DFT results

[GGA-PBEsol] EuSnN2 in P3m1, (0001) plane strained biaxially by -0.8% (remark: doubtful: the average over energy may be far from the value at the Fermi level itself, and can even change the other way): electronic density of states near the Fermi level (within about 0.2 eV) = 1.023 states/eV per atom
[vdW-DF-cx] Na2MgHg in P6_3/mmc: electronic density of states near the Fermi level (within about 0.2 eV) = 0.471 states/eV per atom, arithmetic mean of the Voigt and Reuss shear moduli = 6.63 GPa, aggregate Young's modulus Y (VRH) = 18.40 GPa, second-order elastic constant C11 = 38.48 GPa, second-order elastic constant C12 = 31.19 GPa, second-order elastic constant C13 = 17.27 GPa
[GGA-PBE] Li6CSe in P-6m2, at 3 GPa: electronic density of states near the Fermi level (within about 0.2 eV) = 0.105 states/eV per atom
[LDA] WAg in Pm-3m, at 4 GPa: electronic density of states near the Fermi level (within about 0.2 eV) = 1.186 states/eV per atom, Fermi-surface average of vF = 4.065 10⁵ m/s
[GGA-PBE] PdCd3 in Pm-3m: electronic density of states near the Fermi level (within about 0.2 eV) = 0.319 states/eV per atom, Fermi-surface average of vF = 11.92 10⁵ m/s, arithmetic mean of the Voigt and Reuss shear moduli = 23.72 GPa, aggregate Young's modulus Y (VRH) = 64.97 GPa, second-order elastic constant C11 = 98.41 GPa, second-order elastic constant C12 = 75.13 GPa
[GGA-PBE] Nb2AsP in Imm2, (001) plane strained biaxially by -0.5% (remark: doubtful): electronic density of states near the Fermi level (within about 0.2 eV) = 0.184 states/eV per atom
[LDA] LuLaTe6, sheet: electronic density of states near the Fermi level (within about 0.2 eV) = 0.251 states/eV per atom
[r²SCAN] InGa3As2Sb2 in R3m (remark: doubtful): electronic density of states near the Fermi level (within about 0.2 eV) = 0.024 states/eV per atom
[GGA-PBEsol] Ti6FeTeS in P-6, with the lattice vectors of Zr6FeTeS: electronic density of states near the Fermi level (within about 0.2 eV) = 1.302 states/eV per atom
[LDA] CaNiGeH in P4/nmm, +1% biaxial strain in the (100) plane: electronic density of states near the Fermi level (within about 0.2 eV) = 0.355 states/eV per atom
[PBEsol+U] rutile VO2 in P42/mnm (remark: doubtful: the run may have ended in a false, metastable or unconverged electronic or spin state): electronic density of states near the Fermi level (within about 0.2 eV) = 0.534 states/eV per atom, spin polarisation of the electronic states near the Fermi level = 100 %, maximum local spin moment = 1.179 μ_B
[GGA-PBE] hcp Cu in P63/mmc: electronic density of states near the Fermi level (within about 0.2 eV) = 0.332 states/eV per atom, Fermi-surface average of vF = 9.613 10⁵ m/s